compound	system	method	remark	standard Gibbs free energy change at 25 °C [kJ mol⁻¹]
aqueous conversion of [Cu(NO3)2(H2O)2]⁻ (tetrahedral, singlet, ligand bound by 2 O) to [Cu(NO3)2]⁻ (linear, singlet, ligand bound by 2 O)	balanced by liquid water; ligand, in any protonation state: nitrate	r2SCAN-D4/SMD//B3LYP-D4 with no outer waters	not checked against measurements	-8.6
aqueous conversion of [Si(C2H4NO2)(OH)3] (trigonal bipyramidal, singlet, ligand bound by 1 O on N and 1 carbonyl O, protonated at amide N) to [Si(C2H4NO2)(OH)3] (tetrahedral, singlet, ligand bound by 1 O on N, protonated at amide N)	ligand, in any protonation state: acetohydroxamate	LC-ωPBE-D3(BJ)/SMD//B3LYP-D4 with no outer waters	not checked against measurements	8.6
aqueous conversion of [In(SO3)(H2O)5]⁺ (pentagonal bipyramidal, singlet, ligand bound by 2 O) to [In(HSO3)(OH)(H2O)4]⁺ (octahedral, singlet, ligand bound by 1 O, protonated at O)	balanced by liquid water; ligand, in any protonation state: sulfite	PBE0-D3(BJ)/SMD//B3LYP-D4 with no outer waters	not checked against measurements	8.1
aqueous conversion of [Zn(C5H7O2)(OH)(H2O)3] (octahedral, singlet, ligand bound by 2 carbonyl O) to [Zn(C5H7O2)(OH)(H2O)] (tetrahedral, singlet, ligand bound by 2 carbonyl O)	balanced by liquid water; ligand, in any protonation state: acetylacetonate	ωB97M-V/SMD//B3LYP-D4 with 12 explicit outer waters and a learned potential's vibrations	not checked against measurements; unsure by about 10 kJ/mol	20.0